Simulation summary

orthorhombic SrPd in Cmcm, at the lattice parameters of SrPb by r²SCAN → mean density of states in a window of roughly ±0.2 eV centred on E_F 0.531 states/eV per atom, average Fermi velocity 4.515 10⁵ m/s
Ir2Pd in I4/mmm, -3% uniaxial strain along [001] by GGA-PBEsol → mean density of states in a window of roughly ±0.2 eV centred on E_F 1.256 states/eV per atom